Task: estimate the binary-encounter-Bethe (BEB) theory on G0W0 levels//ωB97X-D3(BJ) result for gaseous CHClBrI (name: bromochloroiodomethane) (remark: this method missed its lab check).
Answer: maximum total electron ionization cross section σ_max 15.3 Å²

Q: What does binary-encounter-Bethe (BEB) theory on Hartree-Fock orbitals with an ωB97M-V threshold give for gaseous Te(SiH3)2 (name: bis(silyl)tellurium) (remark: this method missed its lab check)?
A: The maximum total electron ionization cross section σ_max is 14.1 Å².

Task: estimate the binary-encounter-Bethe (BEB) theory on G0W0 levels//ωB97X-D3(BJ) result for gaseous Co(CO)2(NO)(py) (name: dicarbonyl(nitrosyl)(pyridine)cobalt) (remark: not checked against measurements; spin-contaminated).
Answer: maximum total electron ionization cross section σ_max 26.6 Å² and energy of the electron-impact ionisation cross-section maximum 88 eV

Q: What does binary-encounter-Bethe (BEB) theory on G0W0 levels//ωB97X-D3(BJ) give for gaseous SbH2(tBu) (name: (tert-butyl)dihydridoantimony) (remark: this method missed its lab check)?
A: The maximum total electron ionization cross section σ_max is 17.6 Å².